DFT results

formula; symmetry; method; remark; result
Au2MgSiTe4; I-4; r2SCAN; -; enthalpy of formation -0.27 eV/atom
intermetallic Sr4PtPd; #12; PBEsol; without LO-TO splitting; maximum zone-center phonon frequency (no LO-TO splitting) 132 cm^-1